Task: estimate the HISS result for PbPtS3Te [P3m1].
Answer: computed electronic band gap 0.0 eV

Q: What does PBEsol+U+SOC give for spinel Zn2SiO4?
A: The computed electronic band gap is 2.8 eV.
Experiment gives Zn2SiO4 (willemite, R-3) a band gap of 5.4 eV.